Simulation summary

Formula	Symmetry	Method	Lowest optical phonon at the zone centre (negative if imaginary) [cm⁻¹]
VFeIrNi	Pmmm	MACE-MPA-0 (machine-learned potential)	146.5